First-principles data

With r2SCAN+rVV10, we obtain for orthorhombic Pca2_1 Hf0.5Zr0.5O2 with La and Ce on 6.25% and 3.12% of the cation sites and compensating V_O on 1.56% of the O sites (stress-free, one quasi-random Zr15Hf14La2CeO63 cell, uniform polarization reversal with oxygen crossing the cation planes, through Pbcm) a mean travel of the anions relative to the cations of 0.738 Å and an effective charge of an anion over its travel of -2.03 e.
With HSE06, we obtain for a near-interface Si vacancy bearing 3 H atoms in the Si4O5N2/Si(001) stack (3.4 Å into the Si from interface 1) (remark: one site in one model; this method missed its lab check) a transition level above valence band of Si (+1/0) of 0.11 eV and a transition level above valence band of Si (0/-1) of 0.92 eV.
Calculations on a F–C defect pair (F_O–C_O) in monoclinic ZrO2 (charge 0, spin 1/2, on the O site with 4 Zr at a mean 2.21 Å and the O site with 3 Zr at a mean 2.09 Å, about C1 symmetry, nucleus: O with 4 Zr at 2.14 to 2.30 Å, 2.75 Å from the atom with the most spin) with PBEsol on HSE06 geometries (remark: this charge is never the stable one; the sign means little, as η is near 1) yield a quadrupole coupling eQVzz/h of ¹⁷O of -0.64 MHz.
With LC-ωPBE-D3(BJ)/SMD//B3LYP-D4, we obtain for the aqueous-phase hydrolysis of the Hf-O linkage by H3O⁺ in the HfF3-OHf(OH)3 cluster representing HfO2 (3 further explicit waters, etchant at 1 mol/L, hydrolysis) (remark: this method missed its lab check; the change with temperature is unreliable; the metal has fewer neighbors than in many solids, so may react far more easily than its film; the metal may hold too few waters; ωB97M-V's barriers on metals are below measured ones; forms with a further bridge, which can be much lower, were left out) a log10 of the Eyring rate per bond in s⁻¹ (80 °C, 1 mol/L of etchant) of 2.3 and a log10 of the Eyring rate per bond in s⁻¹ (160 °C, 1 mol/L of etchant) of 4.2.
With r2SCAN, we obtain for Cr in hcp Ru at the symmetric tilt grain boundary with boundary plane (11-23) and rotation axis [1-100] (substituting on the most compressed Ru site, one solute atom per 0.83 nm²) (remark: this method missed its lab check) a segregation energy from a substitutional site in bulk Ru (negative if bound) of -0.08 eV.
Calculations on the CHCCHCCF2* → CCCHCCF2* + H* step on the (101) face of Al/Cu-terminated θ-CuAl2 with RPBE//rev-vdW-DF2 (remark: the surface itself rearranges) yield an activation barrier from the adsorbed reactant of 1.32 eV and an energy of the transition state relative to the gas-phase reactant of -0.47 eV.
With r2SCAN+rVV10//rev-vdW-DF2, we obtain for the reaction Ir(CH2CHCH2)(CO)3(g) + HCHO(g) → Ir(s) + CH2CCH2(g) + 4 CO(g) + 3/2 H2(g) (remark: this method missed its lab check, putting depositions too far uphill) an electronic reaction energy of 3.98 eV, a reaction free energy with each gas at 1 bar (200 °C) of 0.51 eV, a reaction free energy with each gas at 1 bar (300 °C) of -0.10 eV and a reaction free energy with each gas at 1 bar (400 °C) of -0.72 eV.
Calculations on an ordered monolayer of the alcohol C10H5F17O (R-OH → RO* + ½ H2, R = 1H,1H,2H,2H-perfluorodecyl) on pristine (111) facet of Au (3.43 molecules per nm², 1 per cell) with rev-vdW-DF2 (remark: without the herringbone reconstruction) yield a number of gauche bonds in the tails of 0 per cell, a mean number of bonds to the surface of 2 per molecule and a mean bond length from the molecule's O to the surface's Au of 2.29 Å.
With r2SCAN, we obtain for K on Hf's site in HfZrO4 (P21) (an ordered alloy) a distance from the K atom to its nearest neighbour, O (charge -2) of 2.29 Å and a displacement of the K atom from the lattice site (charge -2) of 0.16 Å.
Calculations on a Sn–N defect pair (Sn_Ga–N_As) in cubic GaAs (charge 0, spin 1/2, about C3v symmetry, nucleus: Ga with 4 As at 2.45 to 2.47 Å, 5.95 Å from the atom with the most spin, mean of 3 alike) with HSE06 (remark: the isotropic part lacks core polarization) yield an isotropic ⁶⁹Ga hyperfine coupling a of 31.5 MHz and an axial ⁶⁹Ga hyperfine coupling b (A∥ = a + 2b) of 1.02 MHz.
Calculations on a Fe–As defect pair (Fe_Ga–As_N) in wurtzite GaN (P63mc) (charge +2, spin 5/2, about Cs symmetry, nucleus: Fe with 3 N at 1.91 Å and 1 As at 2.32 Å, part of the defect and with the most spin) with r2SCAN on HSE06 geometries (remark: a state with opposed spins is lower; not HSE06's ground state; not a gapped ground state in this method) yield a net spin on the atom (in its Voronoi cell) of 3.429 electrons.
With PBEsol ΔSCF on r2SCAN+rVV10 geometries, we obtain for a Ga atom (in GaHO; bonded to O, and to 3 O of the surface) of the adsorbed product of the step O-H* + O-Ga(OH)2* → (O)2Ga(OH)* + H2O (earlier: GaMe3 binds at O-H and loses Me as CH4, then H2O replaces the grafted group's Me with OH, releasing CH4 (twice)) on hydroxylated m-HfO2(-111) slab with 2.3 singly coordinated and 2.3 bridge-bonded OH groups per nm² of surface (coverage 0.76 per nm²) (remark: its lab check passed, but had no case like this; its calibration, in a metal, may not carry over; the product may have lower forms) a core-level Ga 2p3/2 binding energy (from the vacuum level of the adsorbate-free surface, calibrated to one measured line) of 1122.74 eV.
Calculations on a substitutional Mg impurity at the C site in Si2CN4 (Aea2) with r2SCAN with HSE06 band edges (remark: the host's gap may be too narrow) yield a transition level above valence band (+2/+1) of 2.13 eV, a transition level below conduction band (+2/+1) of 3.64 eV, a transition level above valence band (-1/-2) of 3.50 eV and a transition level below conduction band (-1/-2) of 2.27 eV.
Calculations on the reaction TaH(NH2)Cp2* → TaHCp2(NH)* + H* on N-terminated ε-TaN(10-11) with harmonic transition-state theory on RPBE//rev-vdW-DF2 yield a log10 of the backward rate constant in s⁻¹ (300 °C, per site at unit coverages) of -0.1.
Calculations on heavily doped InSb (F-43m) with 1.56% substitution of In by Cd ([Cd] = 2.3×10²⁰ cm⁻³) (periodic array of neutral dopants, at the undoped r2SCAN+rVV10 lattice, no spin-orbit coupling) with LAK on r2SCAN geometries (remark: not checked against measurements) yield a number of free holes per dopant of 1.
Calculations on a surface O atom (bonded to H and Si, and to Ta of the adsorbate; 3.4 Å below the adsorbate-free surface's top heavy atom) beside intact adsorbed TaF5 on (101) face of alpha-cristobalite SiO2 with 2.4 O-bound trimethylsilyl groups and 2.4 OH groups per square nanometre (coverage 0.61 per nm²) with r2SCAN on r2SCAN+rVV10 geometries (remark: one of several forms of this termination) yield a Bader charge of O (ground state) of -1.46 e and a Bader charge of O (with the core hole, counting its charge) of -0.90 e.
With LAK on r2SCAN geometries, we obtain for an O atom (bonded to 3 Ga; 3.03 Å from the defect) at an O vacancy with one H 3.2 Å away (charge -1; as H on metal; the missing O was bonded to 3 In and 1 Ga; the metals nearest to the vacant site are Ga at 1.7 Å, In at 1.8 Å, In at 2.5 Å, Ga at 3.6 Å and Ga at 3.7 Å) in amorphous indium-gallium oxide (1:1 In:Ga) (remark: such values missed their lab check; a learned potential made the glass; metals trap two of the electrons, and in HSE06 such forms are almost never as stable as charge +1) a quadrupole coupling C_Q of ¹⁷O of 5.20 MHz.
With G0W0@ωB97X-D3(BJ)//ωB97X-D3(BJ), we obtain for gaseous SeCl(OEt) (name: chloro(ethoxo)selenium) a binding energy of occupied level 1 (counted from the highest, with levels of like energy grouped) of 9.0 eV, a binding energy of occupied level 2 (counted from the highest, with levels of like energy grouped) of 11.2 eV, a binding energy of occupied level 3 (counted from the highest, with levels of like energy grouped) of 11.7 eV, a binding energy of occupied level 4 (counted from the highest, with levels of like energy grouped) of 12.4 eV, a binding energy of occupied level 5 (counted from the highest, with levels of like energy grouped) of 12.7 eV and a binding energy of occupied level 6 (counted from the highest, with levels of like energy grouped) of 13.3 eV.
With harmonic transition-state theory on r2SCAN+rVV10//rev-vdW-DF2, we obtain for SiHCl(ads) → SiH(ads) + Cl(ads) on Ti5Si3(0001) with mixed Si/Ti termination (remark: the same calculation in rev-vdW-DF2 missed its lab check on barriers; run without spin, with rev-vdW-DF2's change with spin added; the program warned about an electronic state; no saddle, and the path may rise further) a log10 of the forward rate constant in s⁻¹ (200 °C) of 11.0, a log10 of the forward rate constant in s⁻¹ (300 °C) of 11.3, a log10 of the forward rate constant in s⁻¹ (400 °C) of 11.6 and a log10 of the backward rate constant in s⁻¹ (300 °C, per site at unit coverages) of 1.3.
Calculations on the etch reaction InF3(s) + 2 PEt3(g) → InF3(PEt3)2(g) of bulk crystalline InF3 (R-3c) with rev-vdW-DF2//r2SCAN+rVV10 (remark: only r2SCAN+rVV10 has a lab check's verdict) yield an overall reaction energy per atom removed of 0.15 eV.
Calculations on an ordered monolayer of the carboxylic acid C11H5F17O2 (R-COOH → RCOO* + ½ H2, R = 1H,1H,2H,2H-perfluorodecyl) on pristine (110) facet of Nb (2.61 molecules per nm², 1 per cell) with optB88-vdW on rev-vdW-DF2 geometries (remark: this kind of calculation missed its lab check; such changes were mostly too negative; noisy by about 0.05 eV; a carboxylate has bent over, and binds through its carbon too) yield a change in work function on coating of 0.09 eV.
With r2SCAN ΔSCF, we obtain for a Cu–N defect pair (Cu_i–N_O) in alpha-Al2O3 (charge 0, atom: Cu with 1 N at 1.92 Å, 5 O at 2.04 to 2.18 Å and 2 Al at 2.16 to 2.20 Å, part of the defect) (remark: such values missed their lab check, which had only other elements) a core-level Cu 2p binding-energy shift (relative to Cu on Al's site at charge -2) of 2.16 eV, an initial-state part of the Cu 2p shift (relative to Cu on Al's site at charge -2) of 2.29 eV and a final-state (screening) part of the Cu 2p shift (relative to Cu on Al's site at charge -2) of -0.13 eV.
With rev-vdW-DF2, we obtain for the reaction Co(CH2CHCH2)(CO)2* → Co(CO)2* + CH2CHCH2* on Co/Si-terminated CoSi2(110) (remark: the barrier may be too low, as DFT didn't follow the whole path) a Co-C distance in the transition state (breaking bond) of 2.78 Å, a magnitude of the transition state's imaginary frequency (rigid slab) of 54 cm-1, a net Bader charge on the adsorbate in the transition state of -0.78 e and a zero-point correction to the forward barrier of -0.03 eV.
Calculations on a surface Al atom (bonded to 3 N, and to C of the adsorbate; 1.6 Å below the adsorbate-free surface's top heavy atom) beside reacted GaMe3 (split into C2H6Ga (on Al and F) and CH3 (on Al)) on F/AlN(0001) at θ = 0.75 F per surface Al (coverage 1.00 per nm²) with HSE06 ΔSCF on r2SCAN+rVV10 geometries (remark: its lab check passed, but had no case like this; the slab has an unscreened polarization field; the slab's own field lowers the top's lines by roughly 0.55 eV against the substrate's; other products may be lower) yield a core-level Al 2p3/2 binding-energy shift (relative to the substrate's own line) of -0.94 eV.
Calculations on an O atom (neighbours Zn at 1.89 Å (which has 5 O), Zn at 1.98 Å (2 O), Zn at 2.01 Å (5 O), In at 2.16 Å (6 O); 3.8 Å from the defect) at an O vacancy holding one H (charge -1; as H on metal; the missing O was bonded to 5 Zn; nearest metals Zn at 1.8 Å, Zn at 1.9 Å, Zn at 2.1 Å, Zn at 2.2 Å and Zn at 2.3 Å) in amorphous indium-zinc oxide (1:2 In:Zn) with r2SCAN ΔSCF (remark: not checked against measurements; a learned potential made the glass; it may ionize in a larger cell; metals trap two of the electrons, and in HSE06 such forms are almost never as stable as charge +1; without the cell's charged background, about 0.2 eV higher per unit of positive charge) yield a core-level O 1s binding-energy shift (relative to its element's mean in the defect-free film) of -0.35 eV.
Calculations on a Ga atom (neighbours O at 1.83, 1.86, 1.86 and 1.87 Å; nearest metal Ga at 2.91 Å; 2.4 Å from the defect) at interstitial H (charge +1; as a hydroxyl; nearest metals Ga at 2.4 Å, Zn at 2.4 Å, Ga at 2.7 Å, Ga at 2.7 Å and Zn at 2.9 Å) in amorphous gallium-zinc oxide (1:1 Ga:Zn) with LAK ΔSCF on r2SCAN geometries (remark: not checked against measurements; a learned potential made the glass; includes a lasting rearrangement of the glass; without the cell's charged background, about 0.2 eV higher per unit of positive charge) yield a core-level Ga 2p binding-energy shift (relative to its element's mean in the defect-free film) of 0.53 eV.
With HSE06, we obtain for a N–Li defect pair (N_O–Li_Zn) in ZnGaInO4 (P2/m) (with its cations ordered, on the O site with 2 Ga + 2 Zn neighbours at a mean 1.99 Å, net spin 1 μB at charge +3 and 2 μB at charge +2, in a metastable form at charge +2) (remark: one charge is never the lowest (negative U)) a transition level above valence band (+3/+2) of 2.44 eV and a transition level below conduction band (+3/+2) of 0.58 eV.
With optB86b-vdW on r2SCAN geometries, we obtain for Bi migration by the vacancy mechanism in TiC (Fm-3m) (on Ti's site, paired with a vacancy of Ti) (remark: not checked against measurements; a lower path may be missing; activation energies built on it missed their lab check) a migration barrier (in all three dimensions) of 5.62 eV and a top of the highest hop in which the guest moves (above the lowest guest-vacancy pair) of 5.62 eV.
With r2SCAN with semicore states, we obtain for a Zn atom (bonded to 4 O at 1.98 to 2.04 Å) (the lower in coupling of 2 such) in amorphous Ga-Zn oxide (Ga:Zn = 1:5) (defect-free, quenched sample 6) (remark: such values missed their lab check; a learned potential made the glass) a quadrupole coupling C_Q of ⁶⁷Zn of 23.4 MHz.
Calculations on a single Pt adatom at a type-A step edge (square microfacet) of Zr(0001) with r2SCAN+rVV10 (remark: the slab's magnetism may be an artefact) yield an energy at the step's foot relative to the terrace of -0.693 eV.
With r2SCAN+rVV10, we obtain for InMe3 adsorbed on Cu(100), with half a layer of Cl in fourfold hollows (c(2×2)) (coverage 0.99 per nm², intact) (remark: not checked against measurements) an adsorption energy (negative if bound) of -0.53 eV.
With r2SCAN+rVV10, we obtain for NH2 adsorbed on hydroxylated MgO(111), with 13.1 bridging OH per nm² (coverage 1.09 per nm², intact) (remark: not checked against measurements) an adsorption energy (negative if bound) of -0.31 eV.